First-principles data

[DFT (r2SCAN)] PdNi6AuIn4 [Pmm2]: mean density of states in a window of roughly ±0.4 eV centred on EF = 0.676 states/eV per atom
[DFT (LDA)] Li₂TaNbAs₂Cl₂ [P6̄m2, no. 187]: mean density of states in a window of roughly ±0.4 eV centred on EF = 0.646 states/eV per atom
[DFT (LDA)] HfTi₂TaN₄ [P3m1, no. 156]: mean density of states in a window of roughly ±0.4 eV centred on EF = 0.384 states/eV per atom
[DFT-PBE] CuFe₂Co₂Ni₇ [P4̄m2, no. 115]: mean density of states in a window of roughly ±0.4 eV centred on EF = 0.960 states/eV per atom, spin polarization around the Fermi energy = -55.20 %, largest local spin magnetic moment μ_spin = 2.639 μB